DFT results

Compound	Symmetry	System	Functional	Remark	Formation energy with the Fermi level at midgap [eV]
Ga4Sb3As	P-43m	interstitial H, in the growth that favours it most	r²SCAN+rVV10 with HSE06 band edges	further charges may be stable	1.82
HgCd$_{2}$Se$_{2}$S	Cmc2$_{1}$	point defect $\mathrm{In_{Cd}}$, at the defect's most favorable μ limit	r²SCAN+rVV10 with HSE06 band edges	-	-0.34
Ag$_{2}$GeO$_{3}$	P2$_{1}$2$_{1}$2$_{1}$	point defect $\mathrm{V_{O}}$, 4a site (0.15, 0.92, 0.96), in equilibrium with the host's decomposition products	r²SCAN with HSE06 band edges	further charges may be stable	1.67
Cd$_{3}$BeSe$_{4}$	P$\bar{4}$3m	point defect $\mathrm{Al_{Be}}$, at the defect's most favorable μ limit	r²SCAN+rVV10 with HSE06 band edges	-	-0.66
tetragonal SrTiO$_{3}$	-	point defect $\mathrm{H_{i}}$, at the defect's most favorable μ limit	r²SCAN with HSE06 band edges	By its imaginary polar vibration the perfect crystal would distort at 0 K, and these numbers are for the undistorted form	0.46
CaYCuTeSe$_{2}$	Cmcm	point defect $\mathrm{Mg_{Y}}$, at the defect's most favorable μ limit	r²SCAN+rVV10 with HSE06 band edges	-	0.46
MgSeO$_{4}$	Pnma	point defect $\mathrm{N_{O}}$, Wyckoff position 4c at (0.12, 0.25, 0.79), chemical potentials set by the host's decomposition phases	r²SCAN with HSE06 band edges	-	5.30
GaAlO$_{3}$	R32	point defect $\mathrm{Cl_{O}}$, Wyckoff 9d, x = 0.32, y = 0, z = 0, optimal growth conditions for forming this defect	r²SCAN with HSE06 band edges	further charges may be stable	2.80
Ga$_{2}$Te$_{5}$	I4/m	point defect $\mathrm{H_{i}}$, at the defect's most favorable μ limit	r²SCAN+rVV10 with HSE06 band edges	further charges may be stable	1.48
Mg2In2Se5	P-3m1	Zn on In's site, in the growth that favours it most	r²SCAN+rVV10 with HSE06 band edges	-	0.29
wurtzite ZnTe	P6$_{3}$mc	point defect $\mathrm{Te_{Zn}}$, at the defect's most favorable μ limit	r²SCAN+rVV10 with HSE06 band edges	-	1.87
tetragonal scheelite BiVO4	I41/a	V vacancy, in the growth that favours it most	r²SCAN with HSE06 band edges	-	4.19
Sc2TeO6	P42/mnm	Te vacancy, in the growth that favours it most	r²SCAN with HSE06 band edges	-	9.78
Cu$_{2}$MgGeTe$_{4}$	I$\bar{4}$2m	point defect $\mathrm{Mg_{Cu}}$, at the defect's most favorable μ limit	r²SCAN+rVV10 with HSE06 band edges	-	0.54
Al2SiTe	I-42d	Si vacancy, in the growth that favours it most	r²SCAN+rVV10 with HSE06 band edges	further charges may be stable	2.51
silver magnesium indium selenide (AgMg2InSe4)	Cm	substitutional Tb impurity at the Ag site, defect formation energy minimized over growth conditions	r²SCAN+rVV10 with HSE06 band edges	further charges may be stable	1.53
antiperovskite Sr$_{3}$SnO	Pm$\bar{3}$m	point defect $\mathrm{Sr_{i}}$, at the defect's most favorable μ limit	r²SCAN+rVV10 with HSE06 band edges	further charges may be stable	4.79
tetragonal LaVO4	I41/amd	F on O's site, in the growth that favours it most	r²SCAN with HSE06 band edges	-	-0.07
theta-AlF$_{3}$	-	point defect $\mathrm{Li_{i}}$, at the defect's most favorable μ limit	r²SCAN with HSE06 band edges	further charges may be stable	-1.16
columbite-type MgV2O6	Pbcn	F on O's site, site 8d at 0.1 0.4 0.05, in the growth that favours it most	r²SCAN with HSE06 band edges	further charges may be stable	-0.24
chalcopyrite InAlAs2	I-42d	In on Al's site, in the growth that favours it most	r²SCAN+rVV10 with HSE06 band edges	-	0.10
Lu$_{3}$ScO$_{6}$	R$\bar{3}$	point defect $\mathrm{Lu_{i}}$, at the defect's most favorable μ limit	r²SCAN with HSE06 band edges	-	0.38
zinc-blende ZnSe	F$\bar{4}$3m	point defect $\mathrm{Ta_{Zn}}$, at the defect's most favorable μ limit	r²SCAN with HSE06 band edges	further charges may be stable	2.01
YSnF7	P21/c	interstitial F, in the growth that favours it most	r²SCAN with HSE06 band edges	-	0.42